Computed values

At the GAM level, Hf8Zn in I4/mmm (pressurized to 2 GPa) shows an average DOS within approximately ±0.2 eV of the Fermi level of 0.942 states/eV per atom.